Crystal & Case & Theory & Remark & In 3d core-level binding energy shift relative to the In average in the defect-free film [eV] \\
\hline
amorphous phase of InGaZnO$_4$ (3 K/ps quench) & In atom (with a share of the trapped electrons; neighbours O at 2.14, 2.19, 2.26 and 2.43 Å; nearest metal Ga at 2.67 Å; 2.54 Å from the defect) at interstitial H (charge -1; as a hydroxyl; nearest metals Ga at 2.4 Å, In at 2.5 Å, Zn at 2.6 Å, In at 2.6 Å and Ga at 3.5 Å) & r²SCAN ΔSCF & not checked against measurements; a learned potential made the glass; metals trap two of the electrons, and in HSE06 such forms are almost never as stable as charge +1; includes a lasting rearrangement of the glass; without the cell's charged background, about 0.2 eV higher per unit of positive charge & -0.09 \\